Task: estimate the PBEsol ΔSCF on r²SCAN+rVV10 geometries result for a C atom (in C8H11O2Si; bonded to 2 C and Si) of the adsorbed product of the step N-H* + SiPh(OMe)3 → N-SiPh(OMe)2* + MeOH on β-Si3N4(0001) with 6.0 NH2 and 6.0 NH per nm² (coverage 0.67 per nm²) (remark: its lab check passed, but had no case like this; the product may have lower forms).
Answer: core-level C 1s binding energy (from the vacuum level of the adsorbate-free surface, calibrated to one measured line) 288.62 eV

Q: What does r²SCAN ΔSCF on r²SCAN+rVV10 geometries give for a C atom (in C2H4O; bonded to 3 H and C) of reacted MeCHO (turned into C2H6NO (with NH2 from the slab, on Si)) on amorphous Si2N2O with 1.7 NH2, 3.4 OH and 3.4 NH per nm² (coverage 0.85 per nm²) (remark: its lab check passed, but had no case like this; one small patch, and a learned potential made the glass; the surface is metastable, as it has a lower form; other products may be lower)?
A: The core-level C 1s binding energy (from the vacuum level of the adsorbate-free surface, calibrated to one measured line) is 290.15 eV.

Q: What does PBEsol ΔSCF on r²SCAN+rVV10 geometries give for a C atom (in a molecule with no bond to the surface; bonded to 3 H and Si; one of 3 alike) of intact adsorbed SiMe3(OMe) on α-cristobalite SiO₂(101) surface with 4.9 single silanol groups per nm² (coverage 0.61 per nm²) (remark: its lab check passed, but had no case like this)?
A: The core-level C 1s binding energy (from the vacuum level of the adsorbate-free surface, calibrated to one measured line) is 289.79 eV.

Q: What does PBEsol ΔSCF on r²SCAN+rVV10 geometries give for a C atom (bonded to 3 H and N; one of 2 alike) of intact adsorbed SiH3(NMe2) on clean (110) surface of RuAl (coverage 1.00 per nm²) (remark: its lab check passed, but had no case like this; at best metastable, as a reacted form is lower)?
A: The core-level C 1s binding energy (from the Fermi level, calibrated to one measured line) is 285.71 eV.

Task: estimate the r²SCAN ΔSCF on r²SCAN+rVV10 geometries result for a C atom (in C2H5Al; bonded to 3 H and C) of reacted AlEt3 (split into C2H5Al (on Co and Si) and 2 × C2H5 (on Si)) on uncovered (111) face of CoSi₂ with a terminal silicon–cobalt–silicon trilayer (coverage 0.91 per nm²) (remark: its lab check passed, but had no case like this; other products may be lower).
Answer: core-level C 1s binding energy (from the Fermi level, calibrated to one measured line) 284.28 eV

Q: What does r²SCAN ΔSCF on r²SCAN+rVV10 geometries give for a C atom (bonded to 3 C and Ru) of intact adsorbed Ru(EtCp)2 on pristine W(110) (coverage 0.88 per nm²) (remark: its lab check passed, but had no case like this; partly dissociated, with a bond stretched by over 18%)?
A: The core-level C 1s binding energy (from the Fermi level, calibrated to one measured line) is 284.66 eV.

Task: estimate the PBEsol ΔSCF on r²SCAN+rVV10 geometries result for a C atom (in C9H9O3Ru; bonded to O and Ru; one of 3 alike) of the adsorbed product of the step Ru(dmbd)(CO)3 → C9H9O3Ru* + H* (Ru(dmbd)(CO)3 dissociates at a C-H bond of one of the diene's methyls; dmbd = 2,3-dimethylbutadiene) on bare Ru(0001) (coverage 0.99 per nm²) (remark: its lab check passed, but had no case like this; the product may have lower forms; a charge-transfer final state, so the main line may lie higher).
Answer: core-level C 1s binding energy (from the Fermi level, calibrated to one measured line) 286.69 eV

Q: What does RPBE ΔSCF on r²SCAN+rVV10 geometries give for a C atom (bonded to 3 H and C) of intact adsorbed EtCOOH on pristine Mo(110) (coverage 0.89 per nm²) (remark: its lab check passed, but had no case like this)?
A: The core-level C 1s binding energy (from the Fermi level, calibrated to one measured line) is 284.77 eV.

Task: estimate the HSE06 ΔSCF on r²SCAN+rVV10 geometries result for a C atom (bonded to H and 2 C; one of 5 alike) of intact adsorbed aniline on clean (10-10) surface of GaN (coverage 1.01 per nm²) (remark: its lab check passed, but had no case like this).
Answer: core-level C 1s binding energy (from the vacuum level of the adsorbate-free surface, calibrated to one measured line) 290.30 eV

Q: What does PBEsol ΔSCF on r²SCAN+rVV10 geometries give for a C atom (in C3H9Si; bonded to 3 H and Si; C-Si 1.85 Å; one of 2 alike) of the adsorbed product of the step SiMe3Cl → SiMe3* + Cl* on bare (0001) surface of α-Al₂O₃ (coverage 0.73 per nm²) (remark: its lab check passed, but had no case like this; the product may have lower forms)?
A: The core-level C 1s binding energy (from the vacuum level of the adsorbate-free surface, calibrated to one measured line) is 288.44 eV.

Q: What does HSE06 ΔSCF on r²SCAN+rVV10 geometries give for a C atom (bonded to 3 H and C; one of 6 alike) of intact adsorbed SiH2(NHtBu)2 on OH-terminated m-HfO₂(-111) (terminal OH: 2.3 nm⁻², bridging OH: 2.3 nm⁻²) (coverage 0.76 per nm²) (remark: its lab check passed, but had no case like this)?
A: The core-level C 1s binding energy (from the vacuum level of the adsorbate-free surface, calibrated to one measured line) is 289.42 eV.

Task: estimate the RPBE ΔSCF on r²SCAN+rVV10 geometries result for a C atom (bonded to 3 H and N; one of 3 alike) of gaseous trimethylamine (NMe3) (isolated molecule).
Answer: core-level C 1s binding energy (from the vacuum level, calibrated to one measured line) 291.22 eV and core-level C 1s binding-energy shift (relative to C bonded to 4 H in gaseous CH4) 0.38 eV

Task: estimate the r²SCAN ΔSCF on r²SCAN+rVV10 geometries result for a C atom (bonded to 3 H and C; C-C 1.51 Å; one of 2 alike) of gaseous (N,N'-diisopropylacetamidinato)copper dimer ([Cu(iPr-amd)]2) (isolated molecule) (remark: its lab check passed, but lacked some of these elements).
Answer: core-level C 1s binding energy (from the vacuum level, calibrated to one measured line) 290.34 eV, core-level C 1s binding-energy shift (relative to C bonded to 4 H in gaseous CH4) -0.50 eV, initial-state part of the C 1s shift (relative to C bonded to 4 H in gaseous CH4) 0.56 eV and final-state (screening) part of the C 1s shift (relative to C bonded to 4 H in gaseous CH4) -1.06 eV

Task: estimate the r²SCAN ΔSCF on r²SCAN+rVV10 geometries result for a C atom (bonded to O and 2 C, and to Co of the surface; one of 2 alike) of intact adsorbed acetylacetone (enol) on pristine Co(0001) (coverage 1.19 per nm²) (remark: its lab check passed, but had no case like this).
Answer: core-level C 1s binding energy (from the Fermi level, calibrated to one measured line) 285.33 eV

Q: What does r²SCAN ΔSCF on r²SCAN+rVV10 geometries give for a C atom (bonded to H and 2 C; C-C 1.35 to 1.49 Å; one of 2 alike) of gaseous cyclopentadiene (CpH) (isolated molecule)?
A: The core-level C 1s binding energy (from the vacuum level, calibrated to one measured line) is 290.01 eV, the core-level C 1s binding-energy shift (relative to C bonded to 4 H in gaseous CH4) is -0.83 eV, the initial-state part of the C 1s shift (relative to C bonded to 4 H in gaseous CH4) is 0.50 eV and the final-state (screening) part of the C 1s shift (relative to C bonded to 4 H in gaseous CH4) is -1.33 eV.

Task: estimate the PBEsol ΔSCF on r²SCAN+rVV10 geometries result for a C atom (in C6H18HfN3; bonded to 3 H and N; one of 6 alike) of the adsorbed product of the step Hf(NMe2)4 → Hf(NMe2)3* + NMe2* on bare GaAs(110) (coverage 0.74 per nm²) (remark: its lab check passed, but had no case like this; the product may have lower forms).
Answer: core-level C 1s binding energy (from the vacuum level of the adsorbate-free surface, calibrated to one measured line) 290.55 eV